a-HfO2 with a surface OH coverage of 6.7 per nm², reaction [C6H5N]H* + ZnEt2 → [C6H5N]ZnEt* + C2H6 (ZnEt2 = diethylzinc) at a full inhibitor layer of aniline (bound by aniline + OH* → C6H6N* + H2O; 4.2 per nm²), A = 1.19 nm², P = 10 Pa by transition-state theory on HSE06-D3(BJ)//r2SCAN+rVV10 (remark: not checked against measurements; one patch of a glass that a learned potential made; with estimated vibrations) → log10 of the net rate per site in s⁻¹ at 150 °C, for this reaction in the absence of competing ones -16.3, log10 of the net rate per site in s⁻¹ at 250 °C, for this reaction in the absence of competing ones -13.6, log10 of the net rate per site in s⁻¹ at 350 °C, for this reaction in the absence of competing ones -11.7
bare Ru(0001), reaction Ru(tmm)(CO)3 → Ru(tmm)(CO)2* + CO* (Ru(tmm)(CO)3 = tricarbonyl(trimethylenemethane)ruthenium) at a full inhibitor layer of 1,2-ethanedithiol (bound by ethanedithiol → C2H5S2* + ½ H2; 3.2 per nm²), 1.57 nm² cell, gas at 10 Pa by transition-state theory on r2SCAN+rVV10 (remark: not checked against measurements; from a constrained structure, not a true saddle; the inhibitors move aside, over an unknown barrier; the product can fall back, so it assumes a further step that takes 1 s; the top may be a constrained point on the way into the layer; with estimated vibrations) → log10 of the net rate per site in s⁻¹ at 150 °C, for this reaction in the absence of competing ones 1.0, log10 of the net rate per site in s⁻¹ at 250 °C, for this reaction in the absence of competing ones -1.9, log10 of the net rate per site in s⁻¹ at 350 °C, for this reaction in the absence of competing ones -3.9
clean (110) facet of W, reaction Hf(NMe2)4 → Hf(NMe2)3* + NMe2* (Hf(NMe2)4 = tetrakis(dimethylamido)hafnium) at a full inhibitor layer of tris(dimethylamino)(methyl)silane (bound by SiMe(NMe2)3 → SiC5H15N2* + C2H6N*; 1.3 per nm²), A = 1.48 nm², P = 10 Pa by transition-state theory on rev-vdW-DF2//r2SCAN+rVV10 (remark: not checked against measurements; the inhibitors move aside, over an unknown barrier; the product can fall back, so it assumes a further step that takes 1 s; with estimated vibrations) → log10 of the net rate per site in s⁻¹ at 150 °C, for this reaction in the absence of competing ones -35.5, log10 of the net rate per site in s⁻¹ at 250 °C, for this reaction in the absence of competing ones -32.5, log10 of the net rate per site in s⁻¹ at 350 °C, for this reaction in the absence of competing ones -30.4
bare TiN(100), reaction Mo(cht)(CO)3 → Mo(cht)(CO)2* + CO* (and then CO leaves to the gas; Mo(cht)(CO)3 = tricarbonyl(cycloheptatriene)molybdenum) at a full inhibitor layer of acetylacetone (enol) (bound by Hacac → C5H7O2* + ½ H2; 3.4 per nm²), less one molecule per cell,, 1.78 nm² cell, gas at 10 Pa by transition-state theory on optB88-vdW//r2SCAN+rVV10 (remark: not checked against measurements; a spectator ligand has slipped on or left its metal; with estimated vibrations) → log10 of the net rate per site in s⁻¹ at 150 °C, for this reaction in the absence of competing ones -10.2, log10 of the net rate per site in s⁻¹ at 250 °C, for this reaction in the absence of competing ones -8.4, log10 of the net rate per site in s⁻¹ at 350 °C, for this reaction in the absence of competing ones -7.4
a-SiO2 with a surface OH coverage of 4.1 per nm², reaction O-H* + AlHMe2 → O-AlHMe* + CH4 (AlHMe2 = hydridodimethylaluminium) at a full inhibitor layer of (dimethylamino)trimethylsilane (bound by SiMe3(NMe2) + H* → SiC3H9* + C2H7N; 2.8 per nm²), A = 1.45 nm², P = 10 Pa by transition-state theory on rev-vdW-DF2//r2SCAN+rVV10 (remark: not checked against measurements; one patch of a glass that a learned potential made; the slab has a lower form; with estimated vibrations) → log10 of the net rate per site in s⁻¹ at 150 °C, for this reaction in the absence of competing ones -4.3, log10 of the net rate per site in s⁻¹ at 250 °C, for this reaction in the absence of competing ones -3.9, log10 of the net rate per site in s⁻¹ at 350 °C, for this reaction in the absence of competing ones -3.6
clean (111) facet of Cu, reaction Ru(tmm)(CO)3 → Ru(tmm)(CO)2* + CO* (Ru(tmm)(CO)3 = tricarbonyl(trimethylenemethane)ruthenium) at a full inhibitor layer of butylamine (bound by BuNH2 → C4H10N* + ½ H2; 6.1 per nm²), A = 1.48 nm², P = 10 Pa by transition-state theory on rev-vdW-DF2//r2SCAN+rVV10 (remark: not checked against measurements; a surface atom is drawn up, over an unknown barrier; from a constrained structure, not a true saddle; the final products' energy is unknown; with estimated vibrations) → log10 of the net rate per site in s⁻¹ at 150 °C, for this reaction in the absence of competing ones -57.2, log10 of the net rate per site in s⁻¹ at 250 °C, for this reaction in the absence of competing ones -46.5, log10 of the net rate per site in s⁻¹ at 350 °C, for this reaction in the absence of competing ones -39.1
β-Si3N4(0001) surface terminated with 6.0 Si-H and 6.0 NH groups per nm², reaction Si-H* + Ru(EtCp)2 → Si-Ru(EtCp)* + EtCpH (Ru(EtCp)2 = bis(ethylcyclopentadienyl)ruthenium), A = 1.50 nm², P = 10 Pa by transition-state theory on ωB97M-V//r2SCAN+rVV10 (remark: r2SCAN+rVV10 missed its lab check on sticking probabilities) → log10 of the net rate per site in s⁻¹ at 150 °C, for this reaction in the absence of competing ones -28.6, log10 of the net rate per site in s⁻¹ at 250 °C, for this reaction in the absence of competing ones -23.3, log10 of the net rate per site in s⁻¹ at 350 °C, for this reaction in the absence of competing ones -19.7, log10 of the net rate per site in s⁻¹ at 450 °C, for this reaction in the absence of competing ones -17.1
amorphous MoO3 with 4.1 OH per nm² (a model of molybdenum's native oxide), carrying the product of MoOCl4 → MoOCl3* + Cl*, reaction MoOCl3* + H2 → MoHOCl2* + HCl, A = 1.46 nm², P = 10 Pa by transition-state theory on optB88-vdW//r2SCAN+rVV10 (remark: not checked against measurements; a higher saddle may lie on the way; a lower path may exist; one patch of a glass that a learned potential made; the precursor's own reaction is doubtful) → log10 of the net rate per site in s⁻¹ at 150 °C, for this reaction in the absence of competing ones -14.9, log10 of the net rate per site in s⁻¹ at 250 °C, for this reaction in the absence of competing ones -11.6, log10 of the net rate per site in s⁻¹ at 350 °C, for this reaction in the absence of competing ones -9.3, log10 of the net rate per site in s⁻¹ at 450 °C, for this reaction in the absence of competing ones -7.7
bare cubic TaN(100), distorted, reaction HfCp(OMe)3 → C8H13HfO3* + H* (by C-H scission, with the H going to the surface's N; HfCp(OMe)3 = (cyclopentadienyl)trimethoxohafnium), 1.54 nm² cell, gas at 10 Pa by transition-state theory on r2SCAN+rVV10 (remark: this method missed its lab check on sticking probabilities; a structure isn't fully relaxed; the ideal slab's distortion is peculiar to this cell; the product can fall back, so it assumes a further step that takes 1 s) → log10 of the net rate per site in s⁻¹ at 150 °C, for this reaction in the absence of competing ones -6.9, log10 of the net rate per site in s⁻¹ at 250 °C, for this reaction in the absence of competing ones -5.7, log10 of the net rate per site in s⁻¹ at 350 °C, for this reaction in the absence of competing ones -4.9, log10 of the net rate per site in s⁻¹ at 450 °C, for this reaction in the absence of competing ones -4.3